Computed values

| compound | system | functional | remark | log10 of the equilibrium fractional coverage of the molecular (non-dissociated) precursor state at 250 °C, ignoring its reactions |
|---|---|---|---|---|
| F-terminated amorphous SiO₂ (4.1 F nm⁻²) | aniline adsorbed, 1.45 nm² slab cell, gas phase at 10 Pa | transition-state theory on HSE06-D3(BJ)//r2SCAN+rVV10 | not checked against measurements; one patch of a glass that a learned potential made; the slab has a lower form | -6.1 |